Calculated properties

Calculations on the Ba-Pb-Sn compound BaPbSn (P21/m) with r2SCAN with spin-orbit coupling yield an inversion energy by r2SCAN (negative if inverted) of -2.01 eV.
Calculations on MgTiTa2N4 (Pmma) with r2SCAN with spin-orbit coupling yield an inversion energy by r2SCAN (negative if inverted) of -1.02 eV.
With r2SCAN with spin-orbit coupling, we obtain for CaPbMgSnTe4 (Pmmm) an inversion energy by r2SCAN (negative if inverted) of -0.59 eV.
With r2SCAN with spin-orbit coupling, we obtain for CdAs (Pbca) an inversion energy by r2SCAN (negative if inverted) of 1.98 eV.